First-principles data

| Formula | Symmetry | Theory | ΔH_mix from the P63/mmc end members Ru and Pt [meV per atom] |
|---|---|---|---|
| orthorhombic RuPt3 | Imm2 | SevenNet-0 (machine-learned potential) | 76.21 |